Simulation summary

HfZr$_{3}$O$_{8}$ (102) (#2), terminated by 4 O, with 2 O beneath by r2SCAN -> outward relaxation of surface O atoms relative to the slab center -0.08 Å
6H-barium ruthenate (10$\bar{1}$1), Ru-terminated, with BaO beneath and, on the other side, BaO-terminated, with Ba$_{2}$O$_{6}$ beneath by r2SCAN -> mean E$_{surf}$ 1.08 J/m2, mean direction-averaged surface stress (tensile positive) -0.1 N/m
gallium selenide (#187), iodine at the selenium position (I$_\text{Se}$), Wyckoff position 2g (0, 0, 0.35) by r2SCAN+rVV10 with HSE06 band edges -> trap level E$_{t}$ − E$_{v}$ (+/0) 1.27 eV, trap depth E$_{c}$ − E$_{t}$ (+/0) 0.58 eV, trap level E$_{t}$ − E$_{v}$ (0/-) 1.31 eV, trap depth E$_{c}$ − E$_{t}$ (0/-) 0.53 eV
orthorhombic barium metaniobate (001) (#20), terminated by half a layer of Ba$_{2}$O$_{2}$, with 3 O beneath, from the bulk band edges by r2SCAN -> EA 2.33 eV